Computed values

We ran r2SCAN+rVV10//rev-vdW-DF2 on the reaction 1/2 [Cu(iPr-amd)]2(g) + 1/2 N2O(g) → Cu(s) + CH3CH(CH3)NC(CH3)NC(CH3)CH3(g) + 1/2 N2(g) + 1/2 H2O(g) (iPr-amd: N,N'-diisopropylacetamidinate) (remark: this method missed its lab check, putting depositions too far uphill) and found that its electronic reaction energy is -0.93 eV, its reaction free energy with each gas at 1 bar (200 °C) is -1.96 eV, its reaction free energy with each gas at 1 bar (300 °C) is -2.15 eV and its reaction free energy with each gas at 1 bar (400 °C) is -2.35 eV.
When the reactant complex of the gas-phase insertion MoCp2Cl2 + SiF2 → Mo(SiClF2)Cp2Cl (S = 0) is calculated with PBE0-D3(BJ)//ωB97X-D3(BJ) (remark: not checked against measurements), the enthalpy at 298 K relative to the separated reactants is -74.6 kJ/mol.
When ZrCl4 adsorbed on AlN(10-10) whose surface Al and N atoms each bind a single F and a single H, respectively (non-dissociative adsorption, θ = 1.08 nm⁻²) is calculated with r2SCAN+rVV10, the deformation energy of the surface is 0.19 eV, the deformation energy of the adsorbate is 0.71 eV, the interaction energy of the deformed adsorbate and surface is -2.30 eV, the nonlocal dispersion term of the adsorption energy is -0.46 eV, the zero-point energy change on adsorption is 0.03 eV and the highest harmonic wavenumber of the adsorbate is 408 cm-1.
When a Ca substitutional on Zr (Ca_Zr) in monoclinic zirconia [P2_1/c] (charge -1, spin 1/2, about C1 symmetry, nucleus: Zr with 7 O at 2.03 to 2.31 Å, 4.55 Å from the atom with the most spin) is calculated with PBEsol on HSE06 geometries (remark: this charge is never the stable one), the quadrupole coupling eQVzz/h of ⁹¹Zr is -24.3 MHz and the net spin on the atom (in its Voronoi cell) is -0.001 electrons.
When Ti migration by the vacancy mechanism in RhAl [Pm-3m] (on Rh's site, paired with a vacancy of Rh, rich limits set by the pure elements or spontaneous vacancies, ignoring other compounds) is calculated with optB86b-vdW on r2SCAN geometries (remark: the same calculation in r2SCAN missed its lab check; an upper bound; diffusion in real samples may be far faster), the activation energy of diffusion with equilibrium vacancies (Rh-rich) is 5.03 eV and the activation energy of diffusion with equilibrium vacancies (Al-rich) is 3.29 eV.
When the solution-phase equilibrium C4H4O6²⁻ + [Ge(H2O)4]²⁺ ⇌ [Ge(C4H4O6)(H2O)]⁰ + 3 H2O (solvent: water) (ligand, in any protonation state: L-tartrate) is calculated with DLPNO-CCSD(T)/CBS//B3LYP-D4 plus ωB97M-V/SMD solvation with no outer waters (remark: the same calculation in ωB97M-V/SMD missed its lab check; the method's mean absolute error on like measurements is 9.5 log units), the log10 of the binding constant at 25 °C is 30.3.
When breakdown of CoH(PF3)2 already adsorbed on Co/Si-terminated CoSi2(110) into CoH(PF3)* and PF3* is calculated with harmonic transition-state theory on rev-vdW-DF2 (remark: this method missed its lab check on barriers), the log10 of the forward rate constant in s⁻¹ (200 °C) is 5.6, the log10 of the forward rate constant in s⁻¹ (300 °C) is 6.9, the log10 of the forward rate constant in s⁻¹ (400 °C) is 7.8 and the log10 of the backward rate constant in s⁻¹ (300 °C, per site at unit coverages) is -1.2.
When amorphous tin zinc oxide (Sn:Zn = 2:1 in atomic ratio) with interstitial hydrogen (defect charge -1, OH group bound through O to two Zn (2.10, 2.32 Å) and one Sn (2.14 Å), next-nearest O at 2.55 Å from H) is calculated with DFT-r2SCAN (remark: a learned potential made the glass; this method's wavenumbers just missed their lab check), the harmonic O-H stretch wavenumber is 3698 cm-1, the O-H bond length is 0.969 Å and the Bader charge of H is 0.56 e.
When a 6-atom Sb cluster on bare InP(110) (unreacted with the surface) is calculated with DFT-PBEsol (remark: the same calculation in r2SCAN+rVV10 missed its lab check), the energy of the heaped or upright form less the flat-lying form is -0.48 eV.
When interstitial oxygen near the Al2O3/Ge(001) heterointerface (1.5 Å into the Ge from interface 2, the lower (001) face of Ge against Al2O3, bonded to 2 Ge at charge 0, bonded to 1 Al + 2 Ge at charge -2) is calculated with DFT-HSE06 (remark: one site in one model; a metastable level; not converged with the cell's size; this method missed its lab check), the vertical level above valence band of Ge (charge -2 to -1) is 0.17 eV, the relaxation energy after the vertical transition (charge -2 to -1) is 0.39 eV and the mass-weighted displacement ΔQ between the charge states (-1/-2) is 3.6 amu^½ Å.
When In replacing As near the interface of HfO2 on In-terminated InAs(001) (1.1 Å into the InAs from interface 2, the lower cation-terminated (001) face of InAs against HfO2, at a site bonded to 4 In) is calculated with DFT-r2SCAN (remark: one site in one model; includes a wider rearrangement of the stack; its depth differs with its charge; the same calculation in HSE06 missed its lab check), the effective correlation energy U (charge 0) is 0.53 eV.
We ran r2SCAN+rVV10 on the band of the symmetric Co-C stretch of CH bonded to two C and Co (one mode per cell) at the reacting site after the step CoCp(CO)2 → Co(C5H5)(CO)* + CO* on bare Mo(110) surface (cell area 1.1 nm²) (remark: not checked against measurements; the product may have lower forms) and found that its infrared intensity (per cell, field normal to the surface) is 0.8 km/mol.
We ran rev-vdW-DF2 on the band of the Si-O stretch of OH bonded to Si (mixed with the motion of the slab's own bonds; 2 modes per cell) at the reacting site before the step O-H* + HfCl4 → O-HfCl3* + HCl on (101)-oriented α-cristobalite SiO2 with 2.4 O–TMS and 2.4 OH surface groups per 100 Å² (cell area 1.6 nm²) (remark: one of several forms of this termination) and found that its mean length of the stretching bonds is 1.636 Å.
When a Zn atom (neighbours O at 1.89, 1.98 and 1.99 Å; nearest metal Zn at 2.72 Å; 2.09 Å from the defect) at an O vacancy (charge +2; the missing O was bonded to 1 Ga and 3 Zn; nearest metals Zn at 2.1 Å, Ga at 2.3 Å, Zn at 2.5 Å, Zn at 2.7 Å and Zn at 2.9 Å) in a-Ga-Zn-O (cation ratio Ga:Zn = 1:2) is calculated with DFT-r2SCAN (remark: such values missed their lab check; a learned potential made the glass; includes a lasting rearrangement of the glass), the quadrupole coupling C_Q of ⁶⁷Zn is 39.1 MHz and the field-gradient asymmetry η is 0.60.
When a Sc substitutional on La (Sc_La) in hexagonal lanthanum oxide [P-3m1] (M_tot = 1 μ_B at q = +1, M_tot = 0 μ_B at q = 0) is calculated with DD-r2SCAN (remark: such values missed their lab check), the emission width at 0 K (electron capture at charge +1) is 0.47 eV.
When V_O near the Al2O3/InP(001) interface (In-terminated InP) (5.8 Å into the amorphous Al2O3 from interface 2, the lower cation-terminated (001) face of InP against Al2O3, at a site bonded to 3 Al) is calculated with TASK (remark: one site in one model; a nearby site is lower; a lower state of another sort isn't counted; not converged with the cell's size; a lower structure may be missing; the same calculation in HSE06 missed its lab check), the effective correlation energy U (charge +1) is 0.59 eV.
We ran LAK on r2SCAN geometries on an O atom (bonded to 3 In; 2.68 Å from the defect) at an O vacancy holding one H (charge +1; as H on metal; the missing O was bonded to 3 In and 1 Ga; nearest metals Ga at 1.7 Å, In at 2.4 Å, In at 2.4 Å, In at 2.8 Å and Zn at 3.5 Å) in a-InGaZnO (In:Ga:Zn = 5:1:6) (remark: such values missed their lab check; a learned potential made the glass) and found that its quadrupole coupling C_Q of ¹⁷O is 4.67 MHz.
When NH2OH-induced Ga-O bond rupture in the Ga(OH)2(H2O)-OGa(OH)2(H2O) cluster model of Ga2O3 in aqueous media with the reagent's O as the donor atom (microsolvated by 3 extra waters, 1 mol/L etchant, metal binds the entering ligand first) is calculated with ωB97M-V/C-PCM//B3LYP-D4 (remark: this method missed its lab check; the change with temperature is unreliable; the metal has fewer neighbors than in many solids, so may react far more easily than its film; the metal may hold too few waters; ωB97M-V's barriers on metals are below measured ones; forms with a further bridge, which can be much lower, were left out), the log10 of the Eyring rate per bond in s⁻¹ (80 °C, 1 mol/L of etchant) is 8.0.
We ran DFT-r2SCAN on a B substitutional on Ge next to a P substitutional on Si (B_Ge–P_Si) in zinc-blende SiGe (an ordered alloy, charge 0, C3v symmetry, local vibrational mode: the highest of 5, 2-fold degenerate) and found that its share of the mode's kinetic energy (on the defect's B) is 0.81, its share of the mode's kinetic energy (on a Si 2.12 Å from the defect's B, the highest in share of 3 such) is 0.06, its share of the mode's kinetic energy (on a Si 2.12 Å from the defect's B, the 2nd highest in share of 3 such) is 0.06 and its share of the mode's kinetic energy (on a Si 2.12 Å from the defect's B, the 3rd highest in share of 3 such) is 0.06.
We ran r2SCAN on r2SCAN+rVV10 geometries on a surface Ni atom (bonded to 9 Ni, and to N of the adsorbate; 0.1 Å above the adsorbate-free surface's top heavy atom) beside the adsorbed product of the step NH3 → NH2* + H* (NH3 dissociates at a bond to H) on pristine Ni(111) (at a coverage of 1.20/nm²) (remark: the product may have lower forms) and found that its Bader charge of Ni (ground state) is 0.17 e, its Bader charge of Ni (with the core hole, counting its charge) is 0.28 e, its local spin moment of Ni (ground state) is 0.66 μB and its local spin moment of Ni (with the core hole) is -0.01 μB.
We ran r2SCAN-D4//ωB97X-D3(BJ) on the gas-phase dissociation CrCp(CO)2(NO) → Cr(CO)2(NO) + Cp (remark: not checked against measurements; the double hybrid and the other functionals disagree) and found that its bond dissociation energy at 0 K is 4.81 eV.
When a Ca substitutional on Ga next to a Ge substitutional on Ga (Ca_Ga–Ge_Ga) in gallium nitride (charge +1, spin 1/2, about C1 symmetry, nucleus: N with 3 Ga at 1.96 to 1.98 Å and 1 Ca at 2.25 Å, with the most spin) is calculated with r2SCAN on HSE06 geometries, the quadrupole coupling eQVzz/h of ¹⁴N is 2.76 MHz and the net spin on the atom (in its Voronoi cell) is 0.642 electrons.
When B on Si's site next to Mg on Si's site in 4H-SiC [P63mc] (in its lowest form at each charge) is calculated with DFT-r2SCAN (remark: not checked against measurements), the relaxation volume (charge -2, Fermi level at the valence band top) is 1.3 Å³, the relaxation volume (charge -2, Fermi level at the conduction band bottom) is 0.6 Å³, the slope of the formation energy with tensile biaxial strain in the (001) plane (charge -2, Fermi level at the valence band top) is 39 meV/%, the slope of the formation energy with tensile strain under uniaxial stress along [100] (charge -2, Fermi level at the valence band top, minimum over orientations) is -1 meV/% and the slope of the formation energy with tensile strain under uniaxial stress along [100] (charge -2, Fermi level at the valence band top, maximum over orientations) is 24 meV/%.
We ran HISS on a Ta substitutional on Ga (Ta_Ga) in gallium phosphide (M_tot = 1 μ_B at q = +1, M_tot = 2 μ_B at q = 0) (remark: such values missed their lab check) and found that its relaxation energy (charge +1, from the geometry of charge 0) is 0.12 eV, its Huang Rhys factor (charge +1, from the geometry of charge 0) is 4.4, its effective phonon energy (charge +1, along the +1/0 configuration coordinate) is 25 meV, its relaxation energy (charge 0, from the geometry of charge +1) is 0.12 eV, its Huang Rhys factor (charge 0, from the geometry of charge +1) is 4.3 and its effective phonon energy (charge 0, along the +1/0 configuration coordinate) is 26 meV.